DFT results

We ran DFT (r2SCAN) on CaMg8Zn4 intermetallic (#139) and found that its interband ε_2 at 0.5 eV is 145, its interband ε_2 at 0.75 eV is 66, its interband ε_2 at 1 eV is 54, its interband ε_2 at 1.25 eV is 44, its interband ε_2 at 1.5 eV is 34 and its interband ε_2 at 2 eV is 19.

When CaMg2Pd2As2 (calcium magnesium palladium arsenide) (#166) is calculated with DFT (r2SCAN), the interband ε_2 at 0.5 eV is 11, the interband ε_2 at 0.75 eV is 4.0, the interband ε_2 at 1 eV is 7.0, the interband ε_2 at 1.25 eV is 13, the interband ε_2 at 1.5 eV is 15 and the interband ε_2 at 2 eV is 10.